DFT results

YCuS2 (P21/c) was studied in r²SCAN, where its V_avg (vs. Li, lower cutoff 0.05 V) equals 0.78 V, its lithium storage capacity with a lower cutoff voltage of 0.05 V equals 495 mAh/g and its volume expansion on discharge to 0.05 V vs. Li metal equals 81 %. MnSc2S4 (Imma) was studied in r²SCAN, where its V_avg (vs. Li, lower cutoff 0.05 V) equals 0.63 V, its lithium storage capacity with a lower cutoff voltage of 0.05 V equals 785 mAh/g and its volume expansion on discharge to 0.05 V vs. Li metal equals 63 %. Sc2ZrS4 (Cmmm) was studied in r2SCAN+rVV10, where its V_avg (vs. Li, lower cutoff 0.05 V) equals 0.41 V, its lithium storage capacity with a lower cutoff voltage of 0.05 V equals 693 mAh/g and its volume expansion on discharge to 0.05 V vs. Li metal equals 85 %. Y2Cu2S3 (R-3m) was studied in r²SCAN, where its V_avg (vs. Li, lower cutoff 0.05 V) equals 0.42 V, its lithium storage capacity with a lower cutoff voltage of 0.05 V equals 401 mAh/g and its volume expansion on discharge to 0.05 V vs. Li metal equals 77 %.